Calculations on a silicon vacancy in β-silicon nitride in P6_3/m (charge 0, spin 1, about Cs symmetry, nucleus: N with 2 Si at 1.70 to 1.71 Å, with the most spin, mean of 2 alike) with HSE06 hybrid DFT yield an isotropic ¹⁴N hfcc of 11.6 MHz, a ¹⁴N anisotropic hyperfine constant b (A∥ = a + 2b) of 18.6 MHz, a ¹⁴N NQCC of 5.68 MHz, a η_Q of 0.56, a ∫(ρ↑ − ρ↓) dV over the atom's Voronoi cell of 0.819 electrons and a N_s↑ − N_s↓ in the atom's PAW sphere of 0.018 electrons. With PBEsol on HSE06 geometries, we obtain for Si on Al's site in wurtzite AlN in P63mc (charge 0, spin 1/2, about Cs symmetry, nucleus: N with 1 Si at 1.81 Å and 3 Al at 1.90 to 1.92 Å, 1.81 Å from the atom with the most spin) (remark: this charge is never the stable one) an isotropic ¹⁴N hfcc of 39.8 MHz, a ¹⁴N anisotropic hyperfine constant b (A∥ = a + 2b) of 0.95 MHz, a ¹⁴N NQCC of 1.04 MHz and a ∫(ρ↑ − ρ↓) dV over the atom's Voronoi cell of 0.046 electrons.